Computed values

With rev-vdW-DF2, we obtain for CH3 adsorbed on Si-terminated PtSi(011) (axes b < a < c) precovered with 15.8 Si per nm² (surface cell area 1.58 nm²) (remark: the surface itself rearranges; the layer rearranges into a lower form than its reference; the search may have missed a lower arrangement of the layer) a shortest C–Si bond length between adsorbate and surface of 1.89 Å and a carbon–hydrogen bond length in the adsorbate of 1.10 Å.

With r2SCAN+rVV10, we obtain for acetylacetone (enol) adsorbed on bare Si(111), with adatoms and rest atoms (2×2) (intact molecule, surface coverage 0.65 nm^-2) (remark: at best metastable, as a reacted form is lower in r2SCAN+rVV10) a shortest bond from adsorbate C to surface Si of 2.02 Å and a shortest bond from adsorbate O to surface Si of 1.71 Å.

Calculations on CH3CCHC(CH2)O adsorbed on Ni/Si-terminated NiSi(010) (axes b < a < c) with rev-vdW-DF2 yield a shortest C–Si bond length between adsorbate and surface of 1.88 Å, a shortest O–Si bond length between adsorbate and surface of 1.71 Å, a shortest C–Ni bond length between adsorbate and surface of 2.12 Å, a max. C-C bond length (adsorbate) of 1.51 Å and a carbon–oxygen bond length in the adsorbate of 1.33 Å.

With rev-vdW-DF2, we obtain for CH3CC on Si-precovered (14.4 Si/nm²) Ru/Si-terminated CsCl-type RuSi(110) (surface cell area 0.97 nm²) a shortest C–Si bond length between adsorbate and surface of 1.84 Å, a max. C-C bond length (adsorbate) of 1.53 Å and a carbon–hydrogen bond length in the adsorbate of 1.10 Å.